Computed values

Crystal & Symmetry & Method & ħω_p [eV] & rms Fermi velocity ⟨v_F²⟩^(1/2) [×10⁵ m/s] & Product of resistivity and mean free path [×10⁻¹⁶ Ω m²] & Lowest plasma frequency ωp [eV] & Plasma frequency along the direction where it is highest [eV] & ρλ product along the best axis [×10⁻¹⁶ Ω m²] \\
\hline
HfNi6Sn & No. 123 & DFT-r2SCAN & 2.48 & 3.72 & 32.1 & 2.46 & 2.49 & 31.1 \\
Ti6ZnSb & P-6m2 & DFT-r2SCAN & 1.91 & 1.78 & 25.5 & 1.40 & 2.66 & 13.5 \\